Simulation summary

## BaMn2P2 in I4/mmm
r²SCAN results
electron DOS mass mde: 0.57 mₑ
300 K effective density of conduction-band states NC: 1.1e+19 per cm³
energy separation to the next conduction band of the same spin: 0.18 eV
valence-band hole effective mass: 1.1 mₑ
hole DOS mass mdh: 2.0 mₑ
effective density of states in the valence band at room temperature: 6.8e+19 per cm³

## Ba2SnTe5 in Pnma
r2SCAN+rVV10 results
Ba 5d projected DOS at the Fermi level (states/eV per Ba atom): 0.028
Sn 5s projected DOS at the Fermi level (states/eV per Sn atom): 0.078
Sn 5p projected DOS at the Fermi level (states/eV per Sn atom): 0.010
Te 5s projected DOS at the Fermi level (states/eV per Te atom): 0.002
Te 5p projected DOS at the Fermi level (states/eV per Te atom): 0.066

## SrAuSn3 in Cmmm
r²SCAN results
width of the hyperbolic region: 0.00 eV
mean imaginary part of the interband dielectric function from 800 to 2500 nm: 37

## Hf3InP in Cmcm
r²SCAN results
Hf 5d projected DOS at the Fermi level (states/eV per Hf atom): 0.87
In 5s projected DOS at the Fermi level (states/eV per In atom): 0.021
In 5p projected DOS at the Fermi level (states/eV per In atom): 0.21
P 3p projected DOS at the Fermi level (states/eV per P atom): 0.066

## LaCo3Zn2 in P6/mmm
r²SCAN results
imaginary dielectric function ε2 (interband only) at 3 eV: 13
imaginary dielectric function ε2 (interband only) at 5 eV: 6.8

## Ti6O in P-31c
r²SCAN results
formation enthalpy: -0.89 eV per atom

## Sr2CaZn2Ge2 in R-3m
r2SCAN+rVV10 results
intraband plasma frequency: 1.71 eV
Fermi velocity vF (rms): 3.05 ×10⁵ m/s
electrical resistivity times electron MFP: 53.1 ×10⁻¹⁶ Ω m²
lowest free-carrier plasma energy: 1.42 eV
maximum plasma frequency: 1.84 eV
ρλ product along the best axis: 45.9 ×10⁻¹⁶ Ω m²

## K3Ca2PdO6 in C2/m
HSE06 results
magnitude of the largest Pd magnetic moment within atomic spheres: 0.40 Bohr magnetons
magnitude of the largest O magnetic moment within atomic spheres: 0.12 Bohr magnetons

## K5EuMo4O16 in P2/m
r²SCAN results
spontaneous magnetization: 0.16 T

## Cr2CoRh9 in P4/mmm
r²SCAN results
absolute value of the nuclear quadrupole coupling constant of cobalt: 39.3 MHz
highest nuclear quadrupole resonance frequency of cobalt: 8.42 MHz

## Nb5VRu6 in Immm
r²SCAN results
unscreened Drude plasma frequency ħω_p: 3.98 eV
smallest principal value of unscreened ħω_p: 3.36 eV
ħω of the lowest plasmon: 10.73 eV
solar absorptance αs (opaque): 37 %
luminous transmittance T_lum for a 10 nm thin film: 10 %
width of the hyperbolic region: 0.00 eV

## GaCrTe3 in P21/m
r2SCAN+rVV10 results
E above hull: 57 meV atom⁻¹
crystal binding energy relative to isolated atoms: 3.22 eV per atom
mass density: 5.66 g/cc
energy of formation including the spin-orbit interaction: -0.356 eV per atom